DFT results

ZnZrF6 in P-31c | DD-RSH-CAM | computed VBM–CBM gap: 12.8 eV
BiSe2 in C2/m, -3.6% axial strain in the [010] direction | r²SCAN+D3(BJ) | volume: 27 Å3/atom
LaPdZn in Pnma, +2% [001] uniaxial strain, lateral dimensions fixed | SevenNet-l3i5 (machine-learned potential) | E_strained − E_unstrained: 2.540 meV per atom | uniaxial stress (+ tensile, − compressive): 1.851 GPa
SrMnIrAs2 in F222, -1.6% axial strain in the [001] direction | SevenNet-l3i5 (machine-learned potential) | volume: 20 Å3/atom
HfTiMoPd in P4mm, +3.6% isotropic strain within the (001) plane | PET-OMat-S (machine-learned potential) | volume: 18 Å3/atom
NbWPtCu in Pmm2 | r2SCAN meta-GGA | DOS near EF (about ±0.2 eV): 0.646 states/eV per atom | avg. Fermi velocity vF: 4.115 10⁵ m/s
PdSn3 in Cmce, +2% biaxial strain in the (100) plane | DFT (PBEsol) (remark: doubtful) | E_strained − E_unstrained: 8.180 meV per atom
LaCrC2 in Amm2, at 4 GPa | DFT (PBEsol) | avg. Fermi velocity vF: 2.162 10⁵ m/s | electron spin polarization in an energy window around EF: -0.28 % | largest local spin magnetic moment μ_spin: 1.358 μ_B | magnetocrystalline anisotropy K per atom (K > 0 for an easy axis): -0.027 meV per atom | magnetocrystalline anisotropy constant K (K > 0 for an easy axis): -0.317 MJ/m³ | atomic orbital magnetic moment (most magnetic element): -0.008 μ_B